crystal, case, method, remark, "Bader charge of F (with the core hole, counting its charge) [e]", adsorbate's gain of Bader electrons with the core hole (which overstates the charge transfer)
clean (1̄11) face of HfO₂ in the monoclinic phase, "F atom (in F5W; bonded to W; 1.9 Å above the adsorbate-free surface's top heavy atom; one of 2 alike) of the adsorbed product of the step WF6 → WF5* + F*, adsorbate coverage of 0.76 per nm²", r²SCAN on r²SCAN+rVV10 geometries, "the product may have lower forms; less sure, as electrons probably drifted into a level that the hole pulls down", 0.04, 0.32